Computed values

Ti2ZnAl (I4/mmm)
functional: r²SCAN
bulk resistivity × MFP, basal plane: 8.227 10⁻¹⁶ Ω m²
ρλ product along [001]: 15.94 10⁻¹⁶ Ω m²